DFT results

* dehydrated a-SiO2 (strained, exposed Si sites, 1.4 free OH nm⁻²), C atom (in C4H10Ga; bonded to 2 H, C and Ga; one of 2 alike) of reacted GaEt3 (split into C4H10Ga (on O) and C2H5 (on Si)), coverage 0.69 per nm²: PBEsol ΔSCF on r²SCAN+rVV10 geometries (remark: not checked against measurements; one small patch, and a learned potential made the glass; the surface is metastable, as it has a lower form; other products may be lower) core-level C 1s binding-energy shift (relative to C bonded to 2 H, C and Ga in gaseous GaEt3) 0.04 eV